Computed values

r²SCAN gives O-site C next to Hf-site Sr (C_O–Sr_Hf) in monoclinic HfO₂ [P2₁/c] (charge -2, on the O site with 3 Hf at 2.04 to 2.14 Å, atom: C with 1 O at 1.61 Å, 3 Hf at 2.08 to 2.39 Å and 1 Sr at 2.63 Å, part of the defect) a ground-state Bader charge of C of -1.04 e.

r²SCAN on r²SCAN+rVV10 geometries gives a C atom (bonded to H, 2 C and Hf; one of 5 alike) of intact adsorbed HfCp(NMe2)3 on amorphous SiO2 with 4.1 F per nm² (coverage 0.69 per nm²) (remark: one small patch, and a learned potential made the glass; the surface is metastable, as it has a lower form) a ground-state Bader charge of C of -0.21 e, a C Bader charge (core-hole state, incl. hole charge) of -1.31 e, an adsorbate Bader electron gain in the core-hole state (overstates charge transfer) of 0.07 and a full span of initial-state C 1s XPS shifts within the set of like atoms (highest − lowest) of 0.17 eV.